First-principles data

[r2SCAN] Ta3NbMo2 (space group I4/mmm), -0.5% biaxial strain in the (001) plane: DOS within ~0.4 eV of E_F = 0.965 states/eV per atom, strain-induced change in total energy = 1.093 meV atom⁻¹, average in-plane stress (tensile positive) = -1.709 GPa
[r2SCAN] Mn2Co2Al7 (space group C2/m), ε_biax = +2% in the (001) plane: DOS within ~0.4 eV of E_F = 0.391 states/eV per atom, spin polarisation near the Fermi level = -26.18 %, largest single-site spin moment (m_max) = 2.731 Bohr magnetons, strain-induced change in total energy = 8.812 meV atom⁻¹, average in-plane stress (tensile positive) = 5.004 GPa
[BLYP] NiPt3Si8 (space group Pm-3m): DOS within ~0.4 eV of E_F = 0.306 states/eV per atom
[r2SCAN] BaV4O9 (space group Pmmn): DOS within ~0.4 eV of E_F = 0.295 states/eV per atom, spin polarisation near the Fermi level = 99.90 %, largest single-site spin moment (m_max) = 1.185 Bohr magnetons
[r2SCAN] BaPdGa (space group P21/c): DOS within ~0.4 eV of E_F = 0.595 states/eV per atom
[MS-PBEl] VRu3O8 (space group C2/m), under 5 GPa (remark: doubtful: it relaxed to a cell whose proportions differ from the given one's by over 8%): DOS within ~0.4 eV of E_F = 0.628 states/eV per atom
[rVV10] C26H12Br4GaS14 (space group P21/m): DOS within ~0.4 eV of E_F = 0.056 states/eV per atom
[r2SCAN] HfNb2Pd15Si3 (space group Cmmm), +1.6% strain applied along the [010] axis: DOS within ~0.4 eV of E_F = 0.601 states/eV per atom, strain-induced change in total energy = 2.102 meV atom⁻¹, axial stress under uniaxial loading (tensile positive) = 2.684 GPa